Crystal, Case, Theory, Remark, Length of the reacting Ru–S bond in the transition-state structure [Å], Length of the reacting Ru–C bond in the transition-state structure [Å]
clean a-HfO2 surface, "reaction [C4H9S]* + Ru(tmm)(CO)3 → [C4H9S]Ru(tmm)(CO)2* + CO (Ru(tmm)(CO)3 = tricarbonyl(trimethylenemethane)ruthenium) at a full inhibitor layer of butanethiol (bound by BuSH → C4H9S* + H*; 0.8 per nm²), 1.19 nm² supercell", r2SCAN+rVV10, an unconfirmed saddle; one patch of a glass that a learned potential made, 3.27, 2.72